Simulation summary

Within rev-vdW-DF2, Al(N(CH3)2) adsorbed on W(110) is found to have a shortest bond from adsorbate Al to surface W of 2.52 Å, a shortest bond from adsorbate N to surface W of 2.35 Å, a Al-N bond length within the adsorbate of 1.90 Å and a C-N bond length within the adsorbate of 1.48 Å.